First-principles data

cubic In2O3, silver on the indium site, charge -1, spin 1/2, on the In site with 6 O at a mean 2.19 Å, about C2 symmetry, nucleus: In with 6 O at 2.13 to 2.25 Å, 3.43 Å from the atom with the most spin, mean of 2 alike
functional: PBEsol on HSE06 geometries
NQCC of ¹¹⁵In: 154 MHz
spin-up minus spin-down electron count in the atom's Voronoi cell: 0.000 electrons

slab model of the monoclinic HfO2 (-111) surface (P21/c, free-standing, 6 cation layers), bare, doped with 2 Sc for Hf and 1 O vacancy per 44 Å² cell, dopants in the middle layers
functional: r²SCAN+rVV10
remark: not checked against measurements
average bond-vector change from doping in the 1-from-surface cation layer, both-face mean: 0.04 Å
average bond-vector change from doping in the 2-from-surface cation layer, both-face mean: 0.05 Å
average bond-vector change from doping in the 3-from-surface cation layer, both-face mean: 0.25 Å

a-SiO2, 1.4 free OH per square nanometre, ligand transfer O* + CF4 → O-CF3* + F*, which hands F to a top Si atom (originally bonded to 4 O), 1.45 nm² cell
functional: transition-state theory on HSE06-D3(BJ)//r²SCAN+rVV10
remark: not checked against measurements; a lower path may exist; one patch of a glass that a learned potential made; the site is in a strained three-membered ring; the surface is metastable, as it has a lower form
lg(r/s⁻¹) per free surface site at 150 °C, starting from the gas at a pressure of 1 Torr: -37.0
lg(r/s⁻¹) per free surface site at 250 °C, starting from the gas at a pressure of 1 Torr: -29.6
lg(r/s⁻¹) per free surface site at 350 °C, starting from the gas at a pressure of 1 Torr: -24.6
log10 of the unimolecular rate constant in s⁻¹ at 150 °C, adsorbed state to transition state: -28.5
log10 of the unimolecular rate constant in s⁻¹ at 250 °C, adsorbed state to transition state: -20.8
log10 of the unimolecular rate constant in s⁻¹ at 350 °C, adsorbed state to transition state: -15.6

clean monoclinic HfO2(-111) surface, band of the rock of CH3 bonded to Si (the 3rd highest in wavenumber of 3 such; one mode per cell) at the reacting site after the step SiMe3(NMe2) → SiMe3* + NMe2*, 1.3 nm² cell
functional: r²SCAN+rVV10
remark: such values missed their lab check in r2SCAN+rVV10; the product may have lower forms
ν̃_harm: 656 cm^-1
harmonic frequency with H replaced by D: 494 cm^-1

zinc blende AlN with Be on 12.5% of the cation sites and Ti on 12.5% of the cation sites, stress-free, one quasi-random Al36Be6Ti6N48 cell
functional: DFT-r2SCAN
remark: not checked against measurements
relative energy with respect to the wurtzite phase: 30.7 meV per formula unit

NiAl intermetallic (space group Pm-3m), I bound to the Al vacancy, I next to 8 Ni and 6 Al, including the vacancy's formation, I taken from I2 gas, removed Al referred to the pure element
functional: RPBE on rescaled r²SCAN geometries
remark: not checked against measurements
E_sol (no ZPE): 4.92 eV
solution energy with zero-point vibrational energy (ZPVE) evaluated at the r2SCAN level: 4.94 eV

a-WO3, reaction W-O + NH3 → W-NH2 + H-O of one molecule with one W-O bond, at one 1.7 Å bond picked as typical, with the attacked W bonded to 5 O, and the leaving O to 1 W
functional: PBE0-D3(BJ) on r²SCAN+rVV10 geometries
remark: barely checked against measurements; a learned potential made the glass; its cells are open ones, with large voids; probably about 0.2 eV too low, to judge by coupled cluster on molecules; the search is unsure in glasses with a metal; the attacked bond doesn't fully break
transition state energy E_TS (referenced to the free gas and pristine glass): 0.83 eV
E_a (from the molecule's lowest state next to the bond): 2.08 eV

amorphous mixed oxide of indium, gallium and zinc in the atomic proportions 5:1:3, O atom (bonded to 2 In and 1 Ga; 2.88 Å from the defect) at an O vacancy (charge 0; the missing O was bonded to 2 In, 1 Ga and 1 Zn; nearest metals In at 1.7 Å, In at 1.9 Å, Zn at 2.6 Å, Ga at 3.2 Å and Ga at 3.3 Å)
functional: HSE06 on r²SCAN geometries
remark: such values missed their lab check; a learned potential made the glass
¹⁷O quadrupolar coupling constant C_Q: 5.33 MHz

hydroxylated Al2O3(0001) of the α phase, with 15.3 bridging OH groups per nm², reaction O-H* + SiMe2(OMe)2 → O-SiMe2(OMe)* + MeOH (first ligand exchange), 1.37 nm² cell
functional: transition-state theory on HSE06-D3(BJ)//r²SCAN+rVV10
remark: r2SCAN+rVV10 missed its lab check on barriers; a higher saddle may lie on the way
common logarithm of the rate coefficient in s⁻¹ for reaction from the adsorbed state at T = 100 °C: -4.1
common logarithm of the rate coefficient in s⁻¹ for reaction from the adsorbed state at T = 200 °C: -0.5
common logarithm of the rate coefficient in s⁻¹ for reaction from the adsorbed state at T = 300 °C: 1.8
common logarithm of the rate coefficient in s⁻¹ for reaction from the adsorbed state at T = 400 °C: 3.5

loss of one O atom from adsorbed CO2 to the Ir(100) surface, leaving CO* and O*
functional: RPBE//rev-vdW-DF2
remark: not checked against measurements
energy change of the surface reaction, each species adsorbed on its own: -1.14 eV

monoclinic ZrO2 (space group P2_1/c), gallium on the zirconium site paired with fluorine at an interstitial site, charge -1, spin 1/2, about C1 symmetry, nucleus: Zr with 7 O at 2.09 to 2.29 Å and 1 F at 2.15 Å, 2.22 Å from the atom with the most spin
functional: DFT-HSE06
remark: this charge is never the stable one; the isotropic part is numerically unsure by about 3 MHz; the isotropic part lacks core polarization
isotropic ⁹¹Zr HFCC: 12.7 MHz

amorphous mixed oxide of indium, gallium and zinc in the atomic proportions 1:2:1, O atom (bonded to 3 Ga; 2.48 Å from the defect) at an O vacancy holding one H (charge +1; as H on metal; the missing O was bonded to 1 In, 1 Ga and 1 Zn; nearest metals Ga at 1.8 Å, Zn at 2.3 Å, In at 2.6 Å, Ga at 3.2 Å and Zn at 3.3 Å)
functional: DFT-r2SCAN
remark: such values missed their lab check; a learned potential made the glass
¹⁷O quadrupolar coupling constant C_Q: 5.63 MHz
quadrupolar asymmetry parameter η_Q: 0.63

Al3Hf intermetallic (space group I4/mmm), freestanding 0.7 nm thick membrane with (112) surface orientation, made, D022 structure, 3 atomic layers, 300 K, current along [11-1]
functional: DFT-r2SCAN
remark: not checked against measurements
width-normalized ballistic conductance at ΔE_F = -0.2 eV: 4.00 G₀/nm
width-normalized ballistic conductance at ΔE_F = -0.1 eV: 4.38 G₀/nm
width-normalized ballistic conductance at ΔE_F = +0.1 eV: 3.38 G₀/nm
width-normalized ballistic conductance at ΔE_F = +0.2 eV: 4.44 G₀/nm

β-Si3N4(10-10) slab terminated by 4.5 NH2 and 4.5 NH per square nanometer of surface, Al atom (bonded to 3 Cl, and to 2 N of the surface) of intact adsorbed AlCl3, coverage 0.76 per nm²
functional: PBEsol ΔSCF on r²SCAN+rVV10 geometries
remark: not checked against measurements
Al 2p3/2 CLS relative to Al coordinated to 3 Cl in an isolated AlCl3 molecule: -3.87 eV

gaseous Se(NMe2)2, name: bis(dimethylamido)selenium
functional: binary-encounter-Bethe (BEB) theory on G0W0 levels//ωB97X-D3(BJ)
remark: not checked against measurements
70 eV total electron ionisation (EI) cross-section: 21.8 Å²
100 eV total electron ionisation (EI) cross-section: 20.9 Å²
200 eV total electron ionisation (EI) cross-section: 16.3 Å²
500 eV total electron ionisation (EI) cross-section: 9.46 Å²
1000 eV total electron ionisation (EI) cross-section: 5.70 Å²

the gas-phase protolysis Rh(cod)Cp + PH3 → Rh(PH2)(cod) + CpH, cod: 1,5-cyclooctadiene
functional: transition-state theory with Eckart tunneling on PW6B95-D3(BJ)//ωB97X-D3(BJ)
remark: the same calculation in ωB97M-V missed its lab check on rates
log10(k_∞/cm³ molecule⁻¹ s⁻¹) at 100 °C: -30.5
log10(k_∞/cm³ molecule⁻¹ s⁻¹) at 200 °C: -27.0
log10(k_∞/cm³ molecule⁻¹ s⁻¹) at 300 °C: -24.6
log10(k_∞/cm³ molecule⁻¹ s⁻¹) at 400 °C: -23.0

MgO(100) (clean surface), etch step PF3(g) → F (on 2 Mg) + PF2 (on 2 Mg and 1 O), with the surface's Mg-O parted (PF3 breaking its P-F bond), 1.41 nm² cell
functional: r²SCAN+rVV10
remark: the saddle covers only a later part of the step; the saddle may be that of another motion; so low a frequency is only rough
TS imag. freq. (lower limit): 89 cm^-1

Al(Me-amd)(C2H5)2 adsorbed on Al-terminated θ-CuAl2(001), Me-amd: N,N'-dimethylacetamidinate
functional: optB88-vdW//rev-vdW-DF2
remark: the same calculation in rev-vdW-DF2 missed its lab check on binding energies
harmonic ΔG_ads at 200 °C, 10 Pa: -0.23 eV
harmonic ΔG_ads at 300 °C, 10 Pa: 0.13 eV

Ru(0001) slab with an ordered (2×2) overlayer of O adatoms in threefold hcp positions (¼ monolayer), surface Ru atom (bonded to H and 9 Ru, and to C and Mo of the adsorbate; 1.1 Å below the adsorbate-free surface's top heavy atom) beside intact adsorbed Mo(C6H6)2, coverage 0.99 per nm²
functional: r²SCAN+rVV10
remark: partly dissociated, with a bond stretched by over 18%; at best metastable, as a reacted form is lower; a bond of the surface opens
length of the Ru–H bond: 1.89 Å
minimum Ru–Ru bond length: 2.63 Å
max. Ru-Ru bond distance: 2.76 Å
interatomic distance of the Ru-C bond (substrate to adsorbate): 2.45 Å
interatomic distance of the Ru-Mo bond (substrate to adsorbate): 2.90 Å

reaction MoF5(g) + 17/8 Si2H6(g) → MoSi2(s) + 1/4 SiF4(g) + 2 SiF2(g) + 51/8 H2(g)
functional: RPBE//rev-vdW-DF2
remark: this method missed its lab check, putting depositions too far uphill
electronic energy change of the reaction, ΔE: -3.91 eV
Gibbs reaction energy at 200 °C, all gases at 1 bar each: -6.98 eV
Gibbs reaction energy at 300 °C, all gases at 1 bar each: -7.55 eV
Gibbs reaction energy at 400 °C, all gases at 1 bar each: -8.13 eV

amorphous In-Ga oxide (In:Ga = 2:1), 48 In atoms, defect-free, quenched sample 3
functional: DFT-r2SCAN
remark: not checked against measurements; a learned potential made the glass
standard deviation of the initial-state In 1s core-level shift across atoms: 0.27 eV
initial-state min(E_B) − ⟨E_B⟩ for In 1s: -0.56 eV
highest In 1s binding energy shift from the atoms' average in the initial-state approximation: 0.63 eV

a-Ta3N5, reaction Ta-N + H2 → Ta-H + H-N of one molecule with one Ta-N bond, at one 2.18 Å bond picked as typical, with the attacked Ta bonded to 6 N, and the leaving N to 3 Ta at angles of 92° and 95° to the bond
functional: r²SCAN+rVV10
remark: barely checked against measurements; a learned potential made the glass; probably about 0.2 eV too low, to judge by coupled cluster on molecules; the search is unsure in glasses with a metal; the attacked bond doesn't fully break
transition state energy E_TS (referenced to the free gas and pristine glass): 1.98 eV

one Si atom + pristine monolayer graphene (free-standing), where it lands
functional: HSE06-D3(BJ) on r²SCAN+rVV10 geometries
total magnetic moment: 2 Bohr magnetons

Al(CH3)2BrCl* + ZrBr3* → Zr(CH3)Br3* + Al(CH3)BrCl* on the Al-terminated (110) surface of D0₂₃ ZrAl3
functional: r²SCAN+rVV10//rev-vdW-DF2
remark: the same calculation in rev-vdW-DF2 missed its lab check; further bonds break past the saddle
activation barrier with respect to the separately adsorbed reactants: 1.33 eV

shorted FeCAP made of (001)-oriented Pca21 Hf0.5Zr0.5O2 and (111)-oriented, titanium-terminated TiN electrodes, 8 cation planes thick, ordered alloy, rock-salt TiN strained to fit the film, abrupt single-domain model, polarization counted from cubic fluorite, with 1/2 O removed and 1/2 F added for each outermost cation at its top interface
functional: PBEsol on r²SCAN+rVV10 geometries
remark: not checked against measurements; such voltages were far off in lab checks, mostly with the wrong sign
built-in bias from the top-minus-bottom electron barrier difference at zero electric displacement: 0.19 V

F interstitial in amorphous In-Zn-O (In:Zn = 5:1), mean over sites
functional: HISS
remark: a learned potential made the glass; not checked against measurements; a lower hop is often missed; one hop doesn't show how mobile it is
lowest F hopping barrier, q = -1: 1.04 eV

reaction CH2C(C)CH2* → CH2C(C)CH* + H* on Al-terminated RuAl(100) precovered with 1.9 tmm per nm², 1.07 nm² cell, tmm: trimethylenemethane
functional: optB88-vdW//rev-vdW-DF2
remark: the same calculation in rev-vdW-DF2 missed its lab check on clean surfaces' barriers
reverse reaction barrier with respect to separately adsorbed products: 0.59 eV

Ge(111), with one H on each top Ge atom, etch step (*Ge)GeH3 + *Ge-H → *Ge + *Ge + GeH4(g) (GeH4 leaving, with a neighbour's H; once the site has reacted with 2 H2), 1.25 nm² cell
functional: r²SCAN+rVV10
remark: its k-points omit Γ, so the gap may be too wide
computed electronic band gap of the thin slab prior to the step, with surface states included: 1.54 eV
computed transition-state bandgap of the thin slab with surface states: 0.47 eV

zinc-blende CdS (space group F-43m), Pb on Cd's site
functional: DD-RSH-CAM
photoluminescence linewidth at 300 K for recombination of a conduction-band electron with the defect in charge state +1: 0.39 eV

bare tetragonal SrTiO3(001), TiO2-ended, ordered monolayer of the alcohol C10H5F17O (R-OH → RO* + H*, R = 1H,1H,2H,2H-perfluorodecyl, H* on a surface anion), 2.2 molecules per nm², 2 per cell
functional: rev-vdW-DF2
remark: this kind of calculation missed its lab check; such changes were mostly too negative
coating-induced vacuum level shift without band bending: 0.07 eV

zinc oxide (ZnO), nitrogen on the oxygen site paired with sodium on the zinc site, charge +2, spin 1, about C1 symmetry, nucleus: Na with 3 O at 2.13 to 2.21 Å and 1 N at 2.77 Å, part of the defect, 2.77 Å from the atom with the most spin
functional: DFT-HSE06
remark: the isotropic part lacks core polarization
²³Na A-tensor eigenvalue with the smallest absolute value: 1.94 MHz
intermediate-magnitude principal value of the ²³Na hyperfine tensor: 2.41 MHz
principal component of the sodium-23 hyperfine interaction with the greatest magnitude: 6.05 MHz

zinc indium gallium oxide (ZnInGaO4) (space group R3m), cerium on the zinc site, ordered model, charge +2
functional: DFT-r2SCAN
distance between Ce and its nearest O neighbour: 2.10 Å
spring constant for stretching between cerium and the closest oxygen atom: 10.2 eV/Å²
interatomic distance r between Ce and its 2nd–4th closest O atoms: 2.14 Å
Ce–O stretching force constant for the 2nd to 4th nearest O atoms: 9.7 eV/Å²
d(Ce–O) for the 5th nearest O atom: 2.45 Å
k_stretch(Ce–O) for the 5th nearest O: 2.6 eV/Å²